With hybrid DFT (HSE06), we obtain for fluorine at an interfacial interstitial position in the NiSi0.5Ge0.5(010)/Si0.5Ge0.5(001) contact (1.62 × 10¹⁴ atoms per square centimeter) (remark: another sort of site lies lower; a nearly equal site gives another shift; a lone dopant may differ; an idealized interface; the same calculation in r2SCAN failed its lab check) a segregation energy (from the interior of Si0.5Ge0.5) of -1.12 eV, a segregation energy (from the interior of NiSi0.5Ge0.5) of -2.34 eV, a partition energy (inside NiSi0.5Ge0.5 less inside Si0.5Ge0.5) of 1.21 eV and a shift of the electron barrier (doped less clean) of 0.05 eV.
With hybrid DFT (HSE06), we obtain for H interstitial defect at the TiSi2 (C54)(111) / Si(001) interface (1.12 × 10¹⁴ atoms per square centimeter) (remark: an idealized interface; the same calculation in r2SCAN failed its lab check) an electron barrier of 0.49 eV and a hole barrier of 0.66 eV.
With r2SCAN+rVV10, we obtain for LaZn(100) on top of CuGaO2(01-12) (remark: this method failed a lab check: work of separation) a work of separation of 2.10 J/m².
Calculations on the AlGaN (87.5% Al)/AlGaN (43.75% Al) interface grown on GaN(0001) with HSE06 + spin-orbit coupling (remark: this method failed a lab check: barrier for holes) yield a hole barrier from the first layer into the second of -0.192 eV.
Calculations on La3Si deposited on amorphous ZrO2 with DFT (r2SCAN) (remark: a learned potential made the glass; this method failed a lab check: effective work function on HfO₂) yield an effective work function of 3.556 eV.
With r2SCAN+rVV10, we obtain for P63/mmc CuAlO2(11-20) on R-3c NaNO3(10-11) a work of separation of 0.66 J/m², a shortest distance across of 2.08 Å and an interface dipole of 1.28 eV.
With HSE06 + spin-orbit coupling, we obtain for the InAsSb (6.25% Sb)/AlSb interface grown on InAs(110) an electron barrier from the first layer into the second of 1.314 eV, a hole barrier from the first layer into the second of -0.172 eV, a calculated first layer's gap of 0.221 eV and a calculated second layer's gap of 1.362 eV.
Calculations on NbSi2 on AlSb(110) with DFT (r2SCAN) yield an interface energy of 1.60 J/m².